According to a learned potential, quasi-harmonic to first order, on a structure that the potential relaxed and DFT didn't, Cd$_{2}$SnSiP$_{4}$ (#82) has an orientationally averaged coefficient of linear thermal expansion α at 300 K from a machine-learned interatomic potential of 4.4 ×10⁻⁶ K⁻¹, a mean α$_{L}$ (ML potential, 300–1000 K) of 5.2 ×10⁻⁶ K⁻¹, a Grüneisen parameter γ at 300 K (MLIP) of 0.64, a constant-volume temperature derivative of pressure at 300 K from a machine-learned force field of 1.02 MPa/K, a MLIP-predicted coefficient of thermal expansion α$_{a}$ at 300 K of 6.2 ×10⁻⁶ K⁻¹ and a linear thermal expansion coefficient along the b axis at 300 K from a machine-learned potential of 6.2 ×10⁻⁶ K⁻¹.